{"formula": "O2Ta", "sg": "No. 88", "case": "(110) face, 3.4 Å thick", "xc": "SG4", "remark": "doubtful: it includes the strain energy of another functional's geometry", "surface energy [J/m2]": 1.25}
{"formula": "AlY2Zn2", "case": "film with its surfaces parallel to the (100) planes, thickness t ≈ 10 Å (ordered-cell indices), Gd substitution at the outermost Y sites", "xc": "DFT-PBEsol", "mean distance to the nearest neighbour [Å]": 2.722, "height between the outermost atoms [Å]": 9.060, "distance from a replaced site to the nearest atom of the rest of the film [Å]": 2.955}
{"formula": "Mo4S5Se2Te", "sg": "No. 6", "xc": "rVV10", "lowest optical phonon at the zone centre (negative if imaginary) [cm⁻¹]": 74.66}
{"formula": "nine-layer rhombohedral BaO3Ru", "case": "In replacing Ru (site 1 of 2), 1 in every 6 substituted", "xc": "DFT-HSE06", "density of states within about 0.4 eV of the Fermi level [states/eV per atom]": 0.321}
{"formula": "TiCrC", "sg": "R3m", "case": "(11-20) surface, 10.3 Å film", "xc": "MS-B86bl", "remark": "doubtful: it includes the strain energy of another functional's geometry", "surface energy [J/m2]": 2.77}
{"formula": "Ge2Hf3", "sg": "No. 127", "case": "In replacing Ge, 1 in every 12 substituted", "xc": "r2SCAN+SOC", "density of states within about 0.4 eV of the Fermi level [states/eV per atom]": 0.629}
{"formula": "RuN2", "sg": "Pnnm", "case": "(100) surface, 8.1 Å film", "xc": "DFT-PBEsol", "mean distance to the nearest neighbour [Å]": 1.507, "distance between the film's outermost nuclei [Å]": 6.681, "shortest distance between two atoms [Å]": 1.226}
{"formula": "KOTl", "sg": "No. 12", "case": "(010) face, 3.6 Å thick", "xc": "DFT-HSE06", "ionization energy [eV]": 4.63}
{"formula": "Y4Ru3Ni", "sg": "I4/mmm", "case": "(100) surface, 11.9 Å film", "xc": "DFT-r2SCAN", "surface energy [J/m2]": 1.61}
{"formula": "chalcopyrite BCuSe2", "case": "Hg replacing B, 1 in every 8 substituted", "xc": "DFT-HSE06", "computed widest gap near the Fermi level [eV]": 2.524, "computed gap between filled and empty levels [eV]": 0.000}
{"formula": "S7SeTa2W2", "sg": "No. 8", "xc": "MACE-MPA-0 (machine-learned potential)", "remark": "doubtful: it includes the strain energy of another functional's geometry", "formation energy [eV/atom]": -0.90}
{"formula": "RuNi5", "sg": "Pmmn", "case": "(010) surface, 3.7 Å film", "xc": "DFT-r2SCAN", "surface energy [J/m2]": 2.36}
{"formula": "C4RuSr3", "sg": "No. 12", "xc": "DFT-r2SCAN", "volume [Å³/atom]": 18.6}
{"formula": "RhSr2Zn", "sg": "No. 160", "xc": "DFT-PBEsol", "elastic Debye temperature [K]": 159.0}
{"formula": "YbCu4Cd", "sg": "F-43m", "case": "neutral Yb-on-Cd antisite, 24-atom cell", "xc": "DFT-HSE06", "remark": "doubtful", "density of states within about 0.4 eV of the Fermi level [states/eV per atom]": 0.351}
{"formula": "MgPd5AlGa", "sg": "Fmm2", "xc": "DFT-r2SCAN", "volume [Å³/atom]": 14.8}
{"formula": "GeRu5Ti4", "sg": "No. 123", "case": "(101) face, 9.0 Å thick", "xc": "HISS", "work function [eV]": 3.54}
{"formula": "C2NbW", "sg": "No. 44", "xc": "DFT-r2SCAN", "computed band gap [eV]": 0.00}
{"formula": "MgNiSc", "sg": "No. 123", "case": "(101) face, 9.1 Å thick", "xc": "DFT (LDA)", "work function [eV]": 3.62}
{"formula": "AgBiZn", "sg": "No. 12", "case": "neutral antisite Zn on the Bi sublattice, cell size N_atoms = 24", "xc": "DFT-PBEsol", "density of states within about 0.4 eV of the Fermi level [states/eV per atom]": 0.293}
{"formula": "AlAtSe", "sg": "No. 12", "case": "neutral interstitial At, 36-atom supercell, referenced to the pure elements", "xc": "DFT (LDA)", "remark": "doubtful: it includes the strain energy of another functional's geometry", "formation energy [eV]": 1.01}
{"formula": "K2HTiF7", "sg": "P21/m", "case": "Cl substituting for F (site 2 of 5), 1 in 28", "xc": "DFT-PBEsol", "computed widest gap near the Fermi level [eV]": 3.730, "computed gap between filled and empty levels [eV]": 3.730}
{"formula": "ordered ZnS0.8Te0.2", "sg": "No. 82", "case": "(100) face, 4.3 Å thick", "xc": "r2SCAN+D3(BJ)", "computed smallest direct gap [eV]": 2.410}
{"formula": "AgC4Cu3N4O4", "sg": "No. 2", "xc": "rev-vdW-DF2", "formation energy [eV/atom]": 0.29}